K2BeO2 in P21/c, monoclinic, N_{O} defect (next to 1 Be), substitution level 1/16 by DFT-r2SCAN => net spin magnetic moment per cell 1 Bohr magnetons, maximum local spin moment 0.497 Bohr magnetons
In6GaAlN8 in Pm, monoclinic, neutral V_{In} defect (site 4 of 6), calculated in a cell of 32 atoms by DFT-PBEsol (remark: doubtful: the moment doesn't fit the electron count, so bands are partly filled on this k-mesh) => net spin magnetic moment per cell 2.867 Bohr magnetons, maximum local spin moment 0.580 Bohr magnetons
CsRb2YI6 in R3, rhombohedral, neutral V_{Rb} defect (site 1 of 2), calculated in a cell of 30 atoms by DFT (LDA) => net spin magnetic moment per cell 0.929 Bohr magnetons, maximum local spin moment 0.067 Bohr magnetons
SrPtH4 in Immm, neutral H vacancy, 36-atom cell by DFT-PBEsol (remark: doubtful) => net spin magnetic moment per cell 0.999 Bohr magnetons
ZnTiSiO5 in Cc, monoclinic, Al_{Zn} defect, substitution level 1/4 by DFT-r2SCAN => net spin magnetic moment per cell 1 Bohr magnetons, maximum local spin moment 0.423 Bohr magnetons
Zn2BiVO6 in P-1, triclinic, Ti_{Bi} defect, substitution level 1/4 by AK13 => net spin magnetic moment per cell 1 Bohr magnetons, maximum local spin moment 0.934 Bohr magnetons
Sr3GeN3 in R-3, rhombohedral, P_{Ge} defect, substitution level 1/6 by r2SCAN+D3(BJ) => net spin magnetic moment per cell 0.997 Bohr magnetons, maximum local spin moment 0.016 Bohr magnetons
alpha-quartz silica, Sb_{Si} defect, dopant: Sb, 16.7% by mBJ => net spin magnetic moment per cell 1 Bohr magnetons, maximum local spin moment 0.262 Bohr magnetons
famatinite-type InGa3P4, neutral V_{In} defect, calculated in a cell of 32 atoms by optPBE-vdW (remark: doubtful) => net spin magnetic moment per cell 0.176 Bohr magnetons, maximum local spin moment 0.017 Bohr magnetons
silver aluminum sulfide in P3m1, trigonal, Sb_{Ag} defect, substitution level 1/9 by r2SCAN+rVV10 => net spin magnetic moment per cell 2 Bohr magnetons, maximum local spin moment 0.396 Bohr magnetons
Ba4Au2AsP in P2/m, monoclinic, neutral Cu_{i} defect, calculated in a cell of 32 atoms by DFT-r2SCAN (remark: doubtful) => net spin magnetic moment per cell 0.005 Bohr magnetons, maximum local spin moment 0.000 Bohr magnetons
Sc3In2Al3N8 in P3m1, trigonal, neutral V_{In} defect (site 2 of 2), calculated in a cell of 48 atoms by DFT-r2SCAN => net spin magnetic moment per cell 3 Bohr magnetons, maximum local spin moment 0.738 Bohr magnetons
4H-tin disulfide, Ag_{Sn} defect, substitution level 1/8 by TASK (remark: doubtful: the moment doesn't fit the electron count, so bands are partly filled on this k-mesh) => net spin magnetic moment per cell 0.627 Bohr magnetons, maximum local spin moment 0.119 Bohr magnetons
Cd2MnHgTe4 in Pmm2, orthorhombic, Bi_{Mn} defect, substitution level 1/4 by DFT-r2SCAN (remark: doubtful: the moment doesn't fit the electron count, so bands are partly filled on this k-mesh) => net spin magnetic moment per cell 4.792 Bohr magnetons, maximum local spin moment 4.499 Bohr magnetons
CdZn7S6Se2 in Cm, monoclinic, Sb_{S} defect (site 1 of 6), substitution level 1/12 by DFT (LDA) (remark: doubtful) => net spin magnetic moment per cell 0.334 Bohr magnetons, maximum local spin moment 0.144 Bohr magnetons
Sn3GeSi8 in P3m1, neutral Sn vacancy (next to 3 Ge and 1 Sn), 48-atom cell by AM05 (remark: doubtful) => net spin magnetic moment per cell 0.134 Bohr magnetons, maximum local spin moment 0.010 Bohr magnetons
CdGa4O7 in C2/c, monoclinic, Ni_{Ga} defect (site 2 of 2), substitution level 1/8 by GAM => net spin magnetic moment per cell 2.999 Bohr magnetons, maximum local spin moment 1.799 Bohr magnetons
Sn2NiF6, Ga_{Ni} defect in a sheet, substitution level 1/4 by DFT-PBEsol => net spin magnetic moment per cell 5 Bohr magnetons, maximum local spin moment 1.447 Bohr magnetons
YbCoIn5 in P4/mmm, tetragonal, neutral Co_{i} defect, calculated in a cell of 28 atoms by DFT-r2SCAN (remark: doubtful) => net spin magnetic moment per cell 2.346 Bohr magnetons
InAl3P2As2 in Amm2, neutral Al vacancy (site 1 of 2), 32-atom cell by DFT-r2SCAN => net spin magnetic moment per cell 0.999 Bohr magnetons, maximum local spin moment 0.147 Bohr magnetons
Mo2STe3 in P3m1, trigonal, neutral O_{i} defect, calculated in a cell of 36 atoms by CAM-B3LYP (remark: doubtful) => net spin magnetic moment per cell 0.500 Bohr magnetons, maximum local spin moment 0.082 Bohr magnetons
Tl2Cr2PbO8 in R-3m, rhombohedral, Co_{Cr} defect, substitution level 1/4 by PBEsol+U => net spin magnetic moment per cell 1 Bohr magnetons, maximum local spin moment 0.362 Bohr magnetons
barium indate in P4/mmm, tetragonal, Ge_{In} defect, dopant: Ge, 25% by DSH (remark: doubtful) => net spin magnetic moment per cell 0.500 Bohr magnetons, maximum local spin moment 0.046 Bohr magnetons
CuBS2 in I-42d, tetragonal, Re_{Cu} defect, substitution level 1/8 by N12 (remark: doubtful: the moment doesn't fit the electron count, so bands are partly filled on this k-mesh) => net spin magnetic moment per cell 0.665 Bohr magnetons, maximum local spin moment 0.362 Bohr magnetons
KH3Cu2S2O10 in C2/m, monoclinic, neutral V_{Cu} defect, calculated in a cell of 36 atoms by DFT-r2SCAN => net spin magnetic moment per cell 1 Bohr magnetons, maximum local spin moment 0.683 Bohr magnetons
ZnReF6 in R-3, rhombohedral, Al_{Zn} defect, substitution level 1/4 by DFT-r2SCAN => net spin magnetic moment per cell 11 Bohr magnetons, maximum local spin moment 1.783 Bohr magnetons
K2LiCrF6 in Fm-3m, cubic, Na_{K} defect, substitution level 1/8 by DFT-r2SCAN => net spin magnetic moment per cell 12 Bohr magnetons, maximum local spin moment 2.835 Bohr magnetons
Cr3AgO8 in P-1, triclinic, Mn_{Cr} defect (6-fold site), substitution level 1/9 by DFT-PBEsol (remark: doubtful: it relaxed to a cell whose proportions differ from the given one's by over 8%) => net spin magnetic moment per cell 9.722 Bohr magnetons, maximum local spin moment 2.822 Bohr magnetons
BaRuSbO6 in P312, neutral H interstitial, 27-atom cell by BLYP => net spin magnetic moment per cell 8 Bohr magnetons, maximum local spin moment 1.734 Bohr magnetons
double perovskite Ca2OsInO6, Al_{In} defect, substitution level 1/4 by DFT-HSE06 (remark: not the ground state; doubtful: two programs disagree under PBEsol) => net spin magnetic moment per cell 12 Bohr magnetons
Sr3GeO in Imma, orthorhombic, As_{Ge} defect, substitution level 1/8 by DFT-r2SCAN (remark: doubtful) => net spin magnetic moment per cell 0.500 Bohr magnetons, maximum local spin moment 0.015 Bohr magnetons
Mg4Sn3Ge3O16 in P3m1, trigonal, neutral V_{Mg} defect (site 1 of 4), calculated in a cell of 26 atoms by r2SCAN+D3(BJ)-ATM => net spin magnetic moment per cell 2 Bohr magnetons, maximum local spin moment 0.510 Bohr magnetons